First-principles data

[WC] Cu6HfFeSb4 (I4mm) (remark: doubtful: it includes the strain energy of another functional's geometry): energy of mixing from Cu3FeSb2 and Cu3HfSb2 in the P4mm structure = 24.61 meV/atom